Within DFT-LDA, hexagonal NbMoS2Se2 (#187) is found to have a computed band gap of 0.0 eV.

Within WC, rhombohedral ScSbO3 (#148) is found to have a computed band gap of 2.6 eV.